Simulation summary

Crystal & Symmetry & System & Functional & Remark & Result \\
\hline
HfS$_{2}$Br$_{2}$ & C2/m, #12 & - & SCAN+rVV10 & - & effective mass of electrons 1.34 m0 \\
ScAgTe2 & P-3m1 & - & DFT (r2SCAN) & - & isotropic shear modulus μ (Hill approximation) 20.43 GPa; Hill-averaged Young's modulus 54.65 GPa; elastic constant C$_{11}$ 89.12 GPa; elastic constant C$_{12}$ 40.39 GPa; elastic constant C$_{13}$ 40.45 GPa; elastic constant C$_{33}$ 84.63 GPa \\
Mn$_{2}$GeBr$_{6}$ & C2/m, #12 & - & LDA+U & doubtful: differences from other cells or methods may come from unequal k-meshes, smearings or other settings & directional harmonic mean hole mass ⟨1/m$_{h}$*⟩⁻¹ 1.064 m0 \\
(10$\bar{1}$0) Ta$_{2}$NiAl$_{3}$ surface & P6$_{3}$/mmc, #194 & 8.8 Å film & DFT-LDA & - & mean density of states in a window of roughly ±0.2 eV centred on E$_{F}$ 0.664 states/eV per atom \\
BaCa$_{2}$Mg$_{9}$ & C2/m, #12 & point defect Cd$_{\mathrm{Mg}}$ (site 2 of 3), 1 in 27 & DFT (r2SCAN) & - & ΔE$_{sub}$ -0.4 eV \\
U$_{2}$N$_{2}$Te & I4/mmm, #139 & - & PBEsol+SOC & - & mean density of states in a window of roughly ±0.2 eV centred on E$_{F}$ 1.561 states/eV per atom; largest on-site spin moment 1.573 Bohr magnetons; magnitude of the largest atomic orbital magnetic moment 1.749 Bohr magnetons \\
Ti$_{4}$MoCu$_{3}$ & P4/mmm, #123 & neutral point defect V$_{\mathrm{Cu}}$ (next to 6 Cu and 8 Ti), 32-atom cell & DFT (r2SCAN) & doubtful & total spin magnetic moment of the cell 10.05 Bohr magnetons \\
NaLiZnSe2 & C2/m & (010) surface, 8.1 Å film & optB88-vdW & doubtful: it includes the strain energy of another functional's geometry & surface energy 0.6 J/m2 \\
(110) ScAg$_{2}$Zn surface & P4mm, #99 & 9.4 Å film & r2SCAN+D3(BJ) & - & mean density of states in a window of roughly ±0.2 eV centred on E$_{F}$ 0.616 states/eV per atom \\
hexagonal YGaO$_{3}$ & P6$_{3}$cm, #185 & - & DSH & - & computed max. energy gap near E$_{F}$ 6.107 eV; computed E$_{LUMO}$ − E$_{HOMO}$ 6.107 eV \\
Cs$_{2}$PoCl$_{2}$Br$_{4}$ & I4/mmm, #139 & point defect Sb$_{\mathrm{Po}}$, 1 in 4 & hybrid DFT (HSE06) & - & lattice parameter a 7.873 angstrom; lattice constant c 11.17 angstrom; mean distance between the dopant and its 6 nearest neighbours 2.629 angstrom; relative change in volume per atom -0.827 % \\
(101) PdAg$_{4}$Zn$_{5}$ surface & P4/mmm, #123 & 6.0 Å film & hybrid DFT (HSE06) & - & computed bandgap 0.0 eV \\
(110) Ti$_{3}$Ru surface & Fm$\bar{3}$m, #225 & 11.0 Å film & PET-OMat-S (machine-learned potential) & - & surface energy 1.7 J/m2 \\
Pt$_{8}$Bi & C2/m, #12 & - & DFT (PBEsol) & - & mean atomic volume 16 A^3/atom \\
(110) MgScZr$_{2}$ surface & P4mm, #99 & 4.5 Å film & DFT (r2SCAN) & - & average nearest-neighbor distance 2.977 angstrom; film thickness (nucleus to nucleus) 2.187 angstrom; minimum distance between any two atoms 2.943 angstrom \\
zinc silicate-II & - & point defect Pt$_{\mathrm{Si}}$, 1 in 4 & DFT (r2SCAN) & - & lattice parameter a 7.125 angstrom; lattice constant c 6.392 angstrom; mean distance between the dopant and its 4 nearest neighbours 1.954 angstrom; relative change in volume per atom 1.972 % \\
Nb$_{5}$Cr$_{4}$Fe & P4/mmm, #123 & - & MGGAC & - & net spin moment 0.3 μB per atom \\
Mg$_{5}$Zn & R32, #155 & neutral point defect V$_{\mathrm{Mg}}$ (next to 10 Mg and 2 Zn), 48-atom cell & OFR2 & doubtful & mean density of states in a window of roughly ±0.4 eV centred on E$_{F}$ 0.341 states/eV per atom \\
ordered Hf$_{2.5}$Zr$_{0.5}$Co & Cm, #8 & - & SevenNet-l3i5 (machine-learned potential) & - & E$_{f}$ -0.3 eV/atom \\
Pt4AgCu5 & P4/mmm & (101) surface, 10.8 Å film & PET-MAD-S 1.6 (machine-learned potential) & - & surface energy 1.8 J/m2 \\
ordered BiOBr$_{0.5}$I$_{0.5}$ & P4mm, #99 & two-dimensional crystal, 1 layer & rVV10 & - & cleavage energy E$_{cl}$ 0.4 J/m2 \\
(100) SrCa$_{2}$Pd$_{2}$ surface & P4/mbm, #127 & 11.8 Å film & WC & doubtful & mean density of states in a window of roughly ±0.2 eV centred on E$_{F}$ 0.367 states/eV per atom \\
Ga4P2AsSb & Pm & neutral Ga-on-P antisite (site 1 of 2), 32-atom cell, from the pure elements & PET-OMat-S (machine-learned potential) & - & formation enthalpy 1.6 eV \\
ordered MoS$_{0.6}$Se$_{1.4}$ & Cm, #8 & two-dimensional crystal, 2 layers & DFT-LDA & doubtful & IP 5.3 eV \\